DFT results

Crystal; Space group; Case; Functional; Result
Ge3Si5; Cm; +0.75% uniaxial strain along [100]; DFT-PBEsol; "unit-cell edge length a 13.03 Å; lattice parameter b 3.901 Å; lattice parameter c 6.739 Å; density 3.530 g/cm3; mean nearest-neighbour (NN) spacing 2.377 Å; smallest first-neighbour distance of silicon 2.362 Å"
In2Al2N3P; Pmm2; -; DFT-r2SCAN; "unit-cell edge length a 3.425 Å; lattice parameter b 3.534 Å; lattice parameter c 9.849 Å; density 4.967 g/cm3; mean nearest-neighbour (NN) spacing 2.049 Å; smallest first-neighbour distance of nitrogen 1.935 Å"
Ge2SiC; P-6m2; -; r²SCAN+rVV10; "unit-cell edge length a 3.654 Å; lattice parameter c 7.106 Å; density 3.746 g/cm3; mean nearest-neighbour (NN) spacing 2.110 Å"
La2ScAlO6; R-3; +1.6% biaxial strain in the (0001) plane; DFT-PBEsol; "unit-cell edge length a 5.645 Å; lattice parameter c 13.22 Å; density 6.086 g/cm3; mean nearest-neighbour (NN) spacing 2.043 Å; smallest first-neighbour distance of oxygen 1.929 Å; distance from O to its farthest first-shell neighbor 2.089 Å"